B2GP-PLYP-D3(BJ)//ωB97X-D3(BJ) run on gas-phase dissociation GeMe3(NEt2) → GeMe2(NEt2) + CH3 (remark: not checked against measurements) finished: bond dissociation energy at 0 K = 3.22 eV
HSE06 on r2SCAN geometries run on a-InGaZnO (In:Ga:Zn = 1:2:1), Zn atom (neighbours O at 1.91, 1.92 and 2.09 Å; nearest metal Zn at 2.92 Å; 1.76 Å from the defect) at an O vacancy (charge +1; the missing O was bonded to 1 Ga and 3 Zn; nearest metals Zn at 1.8 Å, Zn at 1.8 Å, Zn at 2.1 Å, Ga at 2.7 Å and In at 3.5 Å) (remark: a learned potential made the glass; it may ionize in a larger cell; this form is never the stable one in HSE06) finished: net s spin on the atom (in its PAW sphere) = 0.050 electrons, net p spin on the atom (in its PAW sphere) = 0.044 electrons, net d spin on the atom (in its PAW sphere) = 0.004 electrons
PBE0-D3(BJ)//ωB97X-D3(BJ) run on the gas-phase dissociative ionization e⁻ + GeFCl → GeF⁺ + Cl + 2 e⁻ (remark: not checked against measurements) finished: thermochemical threshold energy at 0 K = 11.79 eV
HSE06 ΔSCF run on Si4O5N2/Si(001), N atom (bonded to 2 Si at 1.63 Å with an angle of 116°; 0.0 Å from the defect's centre; 3.8 Å into the amorphous Si4O5N2 from the interface) at an N dangling bond (backed by two Si) (charge -1; 3.8 Å into the amorphous Si4O5N2 from the interface) in a stack (remark: atoms' shifts narrowly missed their lab check; one small model of the interface) finished: core-level N 1s binding-energy shift (relative to the same atom without the defect) = -3.49 eV
r2SCAN (VASP) run on Ge (germanium) [Fd-3m], In_Ge at the (111) extrinsic stacking fault, q = 0, impurity together with the carrier it contributes, as at high dopant concentration finished: relaxation volume (far from the fault) = 10.8 Å³
HISS run on 4H-carborundum [P63mc], B interstitial (B_i), total magnetization (μB): 0 for q = +3, 1 for q = +2, metastable minimum for q = +3 (remark: such barriers missed their lab check, and real ones can be far lower) finished: Marcus capture barrier (electron capture at charge +3) = 1.88 eV, classical capture barrier from the configuration-coordinate curves (hole capture at charge +2) = 0.09 eV, Marcus capture barrier (hole capture at charge +2) = 0.10 eV
ωB97X-D3(BJ) run on product complex of the gas-phase reaction Ru(C2H5)Cp(CO)2 + Si(O)(OSiH3)3 → Ru(C2H4)Cp(CO)2 + Si(OH)(OSiH3)3, doublet; second reactant: a molecular model of a non-bridging oxygen, which is an Si-O radical; surface modeled: silica finished: entropy at 298 K and 1 bar relative to the separated reactants = -205.4 J/(mol K), total Hirshfeld charge on the first reactant's atoms = 0.23 e, net spin population on the first reactant's atoms = 0.97
RPBE//rev-vdW-DF2 run on reaction Ru(Me-amd)(CO)2* → Ru(Me-amd)(CO)* + CO* on Ru(10-15), Me-amd: N,N'-dimethylacetamidinate (remark: this method puts whole depositions too far uphill) finished: reaction energy (each species adsorbed separately) = -0.20 eV
r2SCAN+rVV10 run on amorphous HfO2 with 6.7 OH per nm², after replacing 5.0 OH per nm² by Br, 1.20 nm² cell (remark: a rebuilt layer, which a real surface needn't reach; one patch of a glass that a learned potential made) finished: mean Bader charge (added Br bonded to 2 Hf) = -0.65 e, mean Br-Hf bond length (added Br bonded to 2 Hf) = 2.824 Å
r2SCAN+rVV10 run on MFM capacitor at V = 0 (film: Pca21 Hf0.5Zr0.5O2 (001), both electrodes: W (110)), 8 cation monolayers of ordered alloy strained -2% biaxially, misfit taken up by straining the bcc W, atomically abrupt interfaces, no domain walls, polarization referred to the cubic fluorite structure (remark: the same calculation in HSE06 missed its lab check) finished: electron barrier (interface that the polarization points away from) = 1.68 eV, electron barrier (interface that the polarization points toward) = 1.92 eV, hole barrier (interface that the polarization points away from) = 2.93 eV, hole barrier (interface that the polarization points toward) = 2.69 eV
DFT (r2SCAN) run on Si (elemental silicon) [Fd-3m], under [111] uniaxial compressive stress finished: stiffness of the softest long-wavelength acoustic wave (at 18% compressive strain) = 13.5 GPa
r2SCAN+rVV10 run on vacuum-separated Hf0.5Zr0.5O2 (101) slab containing 8 cation planes and constructed from the non-centrosymmetric orthorhombic structure (space group Pca2_1), polar axis along c, alternating Hf and Zr planes, 2 OH⁻ adsorbed on the positive surface and 2 H⁺ on the negative surface per 37 Å² cell (remark: not checked against measurements; it may have no barrier to the lower form; only metastable) finished: mean bond length of O bound to 2 cations (at the polarization's negative face) = 2.05 Å, mean Bader charge of O bound to 2 cations (at the polarization's negative face) = -1.30 e, mean bond length of O bound to 3 cations (at the polarization's negative face) = 2.13 Å, mean Bader charge of O bound to 3 cations (at the polarization's negative face) = -1.31 e, mean bond length of OH bound to 2 cations (at the polarization's negative face) = 2.24 Å, mean Bader charge of OH bound to 2 cations (at the polarization's negative face) = -0.72 e
ωB97M-V//PBE0-D3(BJ) run on the gas-phase reaction Ta(OtBu)5 + H2S → Ta(OtBu)4(SH) + tBuOH (remark: not checked against measurements) finished: reaction enthalpy at 298 K = 20.8 kJ/mol, Gibbs energy of reaction at 298 K and 1 bar = 9 kJ/mol, Gibbs energy of reaction at 500 K and 1 bar = 0.0 kJ/mol, Gibbs energy of reaction at 700 K and 1 bar = -11 kJ/mol
optB88-vdW//rev-vdW-DF2 run on Al(CH3)3I* → Al(CH3)3* + I* on Mo(110) (remark: this method puts whole depositions too far uphill; an adsorbate has partly split; a pose with a barely broken bond is lower) finished: reaction energy (each species adsorbed separately) = -1.11 eV
ωB97M-V//PBE0-D3(BJ) in PySCF run on gas-phase reaction Ti(OMe)4 + NH3 → Ti(NH2)(OMe)3 + MeOH (remark: not checked against measurements) finished: reaction enthalpy at 298 K = 63.6 kJ/mol
HSE06 on r2SCAN geometries run on In2O3 with an amorphous structure, In atom (bonded to 4 O; to 5 O without the defect; 2.37 Å from the defect) at an O vacancy holding one H (charge +1; as H on metal; the missing O was bonded to 4 In; nearest metals In at 2.0 Å, In at 2.1 Å, In at 2.4 Å, In at 2.4 Å and In at 3.7 Å) (remark: such values missed their lab check, which had only other elements; a learned potential made the glass; the sign means little, as η is near 1) finished: quadrupole coupling C_Q of ¹¹⁵In = 239 MHz